First-principles data

a mean-field microkinetic model on rev-vdW-DF2 (worse than guessing on published processes) run on thermal ALD of TaSi2 on Si-terminated TaSi2(10-12) from TaCp(CO)4, then SiH4, then H2, doses: 10 Pa for 2 s then 100 Pa for 10 s then 100 Pa for 10 s, with 5 s purges (remark: this model missed its lab check; the model has no sink for the precursor's carbon, so any that stays limits growth; saturation is unsure, as dense layers rebuild the surface; no growth of TaSi2, with solid SiC favoured; that may be false, as this functional puts deposition too far uphill) finished: net Si growth per cycle (100 °C) = 0.00 atoms/nm², net Ta growth per cycle (100 °C) = 0.00 atoms/nm², net Si growth per cycle (200 °C) = 0.00 atoms/nm², net Ta growth per cycle (200 °C) = 0.00 atoms/nm², net Si growth per cycle (300 °C) = 0.00 atoms/nm², net Ta growth per cycle (300 °C) = 0.00 atoms/nm²
DFT-r2SCAN run on amorphous InGaZnO4 of low density (4.75 g/cm³), In atom (neighbours O at 2.05, 2.11, 2.12, 2.16 and 2.23 Å; nearest metal In at 3.28 Å; 4.94 Å from the defect) at an O vacancy (charge +1; the missing O was bonded to 1 In and 2 Zn; nearest metals In at 1.9 Å, Zn at 2.4 Å, Zn at 2.7 Å, Ga at 3.2 Å and Ga at 3.4 Å) (remark: a learned potential made the glass; this form is never the stable one in HSE06) finished: net s spin on the atom (in its PAW sphere) = 0.006 electrons, net p spin on the atom (in its PAW sphere) = 0.000 electrons, net d spin on the atom (in its PAW sphere) = 0.000 electrons
ωB97X-D3(BJ) run on gas-phase conversion of Nb(N(CH₃)₂)5 to Nb(N(CH₃)₂)4(SiH₃) by SiH₄ with elimination of HN(CH₃)₂ finished: Nb-N distance (reacting bond in the first reactant) = 2.03 Å, Nb-N Mayer bond order (reacting bond in the first reactant) = 0.93, Hirshfeld charge on the Nb in the first reactant = 0.85 e, H-Si distance (reacting bond in the second reactant) = 1.48 Å, H-Si Mayer bond order (reacting bond in the second reactant) = 0.96
r2SCAN-D4//ωB97X-D3(BJ) run on gas-phase dissociative electron attachment e⁻ + SiPhCl2 → SiPhCl + Cl⁻ (remark: not checked against measurements) finished: thermochemical threshold energy at 0 K = -0.02 eV
PBE0-D3(BJ)/SMD//B3LYP-D4 run on aqueous cleavage of the Si-Si bond of Si(BH3⁻)(SiH3)(OH)-SiH3 (a cluster model of silicon with boron) by water, 3 further explicit waters, in pure water, an alternative to the lowest path found, direct path with no adduct (remark: this method missed its lab check) finished: Gibbs energy barrier at 25 °C (largest rise from the reactants or any minimum reached first) = 117.8 kJ/mol
PBE0-D3(BJ) run on gas-phase reaction LaCp3(C2H4) → LaCp3 + C2H4 (remark: not checked against measurements) finished: bond dissociation enthalpy at 298 K = 33.8 kJ/mol, reaction entropy at 298 K and 1 bar = 130 J/(mol K)
DFT-r2SCAN run on amorphous In-Ga-Zn-O (In:Ga:Zn = 1:3:2), In atom (neighbours O at 2.04, 2.07, 2.11, 2.15 and 2.34 Å; nearest metal Ga at 3.25 Å; 5.06 Å from the defect) at an O vacancy (charge +1; the missing O was bonded to 1 In and 2 Zn; nearest metals In at 2.0 Å, Zn at 2.0 Å, Zn at 2.5 Å, In at 3.4 Å and In at 3.4 Å) (remark: a learned potential made the glass; this form is never the stable one in HSE06) finished: net s spin on the atom (in its PAW sphere) = 0.002 electrons, net p spin on the atom (in its PAW sphere) = 0.000 electrons, net d spin on the atom (in its PAW sphere) = 0.000 electrons
r2SCAN on HSE06 geometries run on monoclinic HfO2 in P21/c, Ti on Hf's site, charge -2, spin 1, about C1 symmetry, nucleus: Ti with 7 O at 2.14 to 2.34 Å, part of the defect and with the most spin (remark: not checked against measurements) finished: quadrupole coupling eQVzz/h of ⁴⁷Ti = -19.2 MHz
a collision-limit estimate on PBE0-D3(BJ) with Lindemann falloff run on gas-phase reaction Ni(tmeda)Cl2 → NiCl2 + tmeda, tmeda: tetramethylethylenediamine (remark: not checked against measurements) finished: log10 of an upper bound on the rate constant in s⁻¹ (300 °C, in 100 Pa of N2) = -1.5
rev-vdW-DF2 run on SiH₂F* dissociation to SiH₂* + F* at the (0001) surface of ruthenium (remark: not checked against measurements) finished: reaction energy (each species adsorbed separately) = 1.09 eV
ωB97X-D3(BJ) run on gaseous GaCl(PH3)⁺, doublet, cation of: chloro(phosphine)gallium finished: Hirshfeld charge on the Ga atom = 0.56 e, Hirshfeld charge on the Cl atom = -0.10 e, Hirshfeld charge on the phosphine ligand = 0.54 e, Hirshfeld spin population on the Ga atom = 0.68, Hirshfeld spin population on the Cl atom = 0.13, Hirshfeld spin population on the phosphine ligand = 0.18
HSE06-D3(BJ)//r2SCAN+rVV10 run on Ge(100) (2×1) reconstructed surface with every dimer atom capped by one H, reaction SiH3Me → SiH2Me* + H* (SiH3Me = methylsilane), 1.28 nm² cell (remark: r2SCAN+rVV10 missed its lab check on barriers) finished: activation barrier (from the adsorbed state) = 1.93 eV, transition-state energy (relative to the separated reactants) = 1.55 eV